With r²SCAN0, we obtain for tetragonal Sr4Ca11ZnO16 (I4/mmm) a cell volume per atom of 14.3 Å^3/atom.